First-principles data

At the r2SCAN, against HSE06's band edges level, Ga on Ge's site in SrGeO3 [Pm-3m] shows a deepest defect energy level (above the VBM or below the CBM, whichever is closer) of 0.44 eV and a dopant acceptor level above the VBM of 0.44 eV.
At the r2SCAN+rVV10, against HSE06's band edges level, As on Se's site in Mg2HgSe3 [Cc] shows a deepest defect energy level (above the VBM or below the CBM, whichever is closer) of 0.98 eV, an EA − EV of 0.98 eV, a classical energy barrier to non-radiative capture at the defect of 0.42 eV and an acceptor-related photoluminescence band maximum ħω_max of 0.82 eV.
According to r2SCAN, against HSE06's band edges, a Mn interstitial defect (Mn_{i}) in rutile tin dioxide [P4_2/mnm, No. 136] has a deepest defect energy level (above the VBM or below the CBM, whichever is closer) of 0.96 eV.
According to r2SCAN, against HSE06's band edges, an Al interstitial defect (Al_{i}) in Y3Ga5O12 garnet has a deepest defect energy level (above the VBM or below the CBM, whichever is closer) of 1.63 eV.
At the r2SCAN, against HSE06's band edges level, a N interstitial defect (N_{i}) in Ge1 O5 Sn3 [P2_1, No. 4] shows a deepest defect energy level (above the VBM or below the CBM, whichever is closer) of 1.11 eV.
At the r2SCAN, against HSE06's band edges level, interstitial Mn in In2Si2O7 [C2/m] shows a deepest defect energy level (above the VBM or below the CBM, whichever is closer) of 1.49 eV.
According to r2SCAN+rVV10, against HSE06's band edges, a P interstitial defect (P_{i}) in ordered Mg0.2Hg0.8S [I-4m2, No. 119] has a deepest defect energy level (above the VBM or below the CBM, whichever is closer) of 0.24 eV.
According to a hydrogen-like model (on r2SCAN+rVV10's band mass), Te-site P (P_{Te}) in ordered Sn0.5Ge0.5Te [Pm, No. 6] (remark: a hydrogen-like estimate) has a deepest defect energy level (above the VBM or below the CBM, whichever is closer) of 0.00 eV and a phosphorus acceptor ionization energy of 0.00 eV.
At the r2SCAN, against HSE06's band edges level, B on Si's site in SiO2 [Ibam] shows a deepest defect energy level (above the VBM or below the CBM, whichever is closer) of 2.86 eV, an EA − EV of 2.86 eV, a classical energy barrier to non-radiative capture at the defect of 1.68 eV and an acceptor-related photoluminescence band maximum ħω_max of 3.22 eV.
At the r2SCAN, against HSE06's band edges level, Ga-site Zn (Zn_{Ga}) in Ga2 S1 Si1 [I-42d, No. 122] shows a deepest defect energy level (above the VBM or below the CBM, whichever is closer) of 0.36 eV and a dopant acceptor level above the VBM of 0.36 eV.
According to r2SCAN, against HSE06's band edges, a Mg interstitial defect (Mg_{i}) in Cu2 Nb8 O21 [C2/m, No. 12] has a deepest defect energy level (above the VBM or below the CBM, whichever is closer) of 0.33 eV.
According to r2SCAN+rVV10, against HSE06's band edges, Se-site As (As_{Se}) in Ag2 Se3 Si1 [Cmc2_1, No. 36] has a deepest defect energy level (above the VBM or below the CBM, whichever is closer) of 0.63 eV and a dopant acceptor level above the VBM of 0.63 eV.
At the r2SCAN, against HSE06's band edges level, a Cd interstitial defect (Cd_{i}) in O9 Sr3 W2 [C2/c, No. 15] shows a deepest defect energy level (above the VBM or below the CBM, whichever is closer) of 0.55 eV.
According to r2SCAN+rVV10, against HSE06's band edges, a Ga interstitial defect (Ga_{i}) in Bi3 Sb1 Te6 [P2_1/m, No. 11] has a deepest defect energy level (above the VBM or below the CBM, whichever is closer) of 0.30 eV.
At the r2SCAN, against HSE06's band edges level, a Be interstitial defect (Be_{i}) in 14H-silicon carbide shows a deepest defect energy level (above the VBM or below the CBM, whichever is closer) of 0.24 eV.
According to r2SCAN+rVV10, against HSE06's band edges, Sc-site Ag (Ag_{Sc}) in Ba3 Bi3 Sc1 [Cmce, No. 64] has a deepest defect energy level (above the VBM or below the CBM, whichever is closer) of 0.54 eV, a peak emission energy Eem of the defect of 0.53 eV and a classical energy barrier to non-radiative capture at the defect of 0.43 eV.
At the a hydrogen-like model (on r2SCAN+rVV10's band mass) level, Bi-site Pb (Pb_{Bi}) in Bi2 Mg1 Te4 [R-3m, No. 166] (remark: a hydrogen-like estimate) shows a deepest defect energy level (above the VBM or below the CBM, whichever is closer) of 0.00 eV and a dopant acceptor level above the VBM of 0.00 eV.
At the a hydrogen-like model (on r2SCAN+rVV10's band mass) level, a H interstitial defect (H_{i}) in ordered InAs0.75P0.25 [P-43m, No. 215] (remark: a hydrogen-like estimate) shows a deepest defect energy level (above the VBM or below the CBM, whichever is closer) of 0.00 eV and a donor CTL below the CB minimum of 0.00 eV.
At the r2SCAN+rVV10, against HSE06's band edges level, a Co interstitial defect (Co_{i}) in O8 Pb2 Ti3 [C2/m, No. 12] shows a deepest defect energy level (above the VBM or below the CBM, whichever is closer) of 1.18 eV.
At the r2SCAN+rVV10, against HSE06's band edges level, a H interstitial defect (H_{i}) in tungsten diselenide [P6_3/mmc, No. 194] (remark: relaxed again to a volume 9% larger than its try's) shows a deepest defect energy level (above the VBM or below the CBM, whichever is closer) of 0.34 eV, a donor CTL below the CB minimum of 0.34 eV, an EA − EV of 1.45 eV and a formation energy of H_i⁺ at the VBM of 0.94 eV.
At the r2SCAN, against HSE06's band edges level, interstitial Ga in Sc2Mo3O12 [Pbcn] shows a deepest defect energy level (above the VBM or below the CBM, whichever is closer) of 2.27 eV.
According to r2SCAN, against HSE06's band edges, La-site Ca (Ca_{La}) in La2 Mg1 O2 Se2 [P-4m2, No. 115] has a deepest defect energy level (above the VBM or below the CBM, whichever is closer) of 0.55 eV and an EA − EV of 0.55 eV.
According to a hydrogen-like model (on r2SCAN+rVV10's band mass), interstitial H in HgCd3S4 [P-43m] (remark: a hydrogen-like estimate) has a deepest defect energy level (above the VBM or below the CBM, whichever is closer) of 0.01 eV and a donor CTL below the CB minimum of 0.01 eV.
At the r2SCAN, against HSE06's band edges level, a Ni interstitial defect (Ni_{i}) in Bi1 Lu1 O4 [P4/nbm, No. 125] shows a deepest defect energy level (above the VBM or below the CBM, whichever is closer) of 0.50 eV.
At the r2SCAN, against HSE06's band edges level, an Al interstitial defect (Al_{i}) in ordered BeSn0.5Si0.5P2 [I-4, No. 82] shows a deepest defect energy level (above the VBM or below the CBM, whichever is closer) of 0.69 eV.
According to r2SCAN+rVV10, against HSE06's band edges, N-site C (C_{N}) in orthorhombic antiperovskite Ca3AsN has a deepest defect energy level (above the VBM or below the CBM, whichever is closer) of 0.79 eV, a donor CTL below the CB minimum of 1.41 eV, an EA − EV of 0.89 eV, a classical energy barrier to non-radiative capture at the defect of 0.20 eV and an acceptor-related photoluminescence band maximum ħω_max of 0.53 eV.
At the r2SCAN, against HSE06's band edges level, Al-site Mg (Mg_{Al}) in Al2 Ge1 Te1 [I-42d, No. 122] shows a deepest defect energy level (above the VBM or below the CBM, whichever is closer) of 0.50 eV and a magnesium acceptor ionization energy of 0.50 eV.
At the r2SCAN+rVV10, against HSE06's band edges level, Se-site Sb (Sb_{Se}) in As2 Ge1 Se4 [R-3m, No. 166] shows a deepest defect energy level (above the VBM or below the CBM, whichever is closer) of 0.16 eV, a donor CTL below the CB minimum of 0.67 eV and an antimony acceptor ionization energy of 0.16 eV.
At the r2SCAN+rVV10, against HSE06's band edges level, Ag-site Pd (Pd_{Ag}) in Ag2 Ge1 Hg1 S1 Te3 [Cm, No. 8] shows a deepest defect energy level (above the VBM or below the CBM, whichever is closer) of 0.20 eV, an EA − EV of 0.55 eV, a classical energy barrier to non-radiative capture at the defect of 0.39 eV and an acceptor-related photoluminescence band maximum ħω_max of 0.43 eV.
According to r2SCAN, against HSE06's band edges, a Be interstitial defect (Be_{i}) in ordered Mg0.75Hg0.25S [P-43m, No. 215] has a deepest defect energy level (above the VBM or below the CBM, whichever is closer) of 0.57 eV.
At the a hydrogen-like model (on r2SCAN+rVV10's band mass) level, Ge on Bi's site in Ca4Bi2O [I4/mmm] (remark: a hydrogen-like estimate) shows a deepest defect energy level (above the VBM or below the CBM, whichever is closer) of 0.01 eV and a germanium acceptor ionization energy of 0.01 eV.
At the a hydrogen-like model (on r2SCAN+rVV10's band mass) level, a H interstitial defect (H_{i}) in wurtzite indium arsenide (remark: a hydrogen-like estimate) shows a deepest defect energy level (above the VBM or below the CBM, whichever is closer) of 0.00 eV and a donor CTL below the CB minimum of 0.00 eV.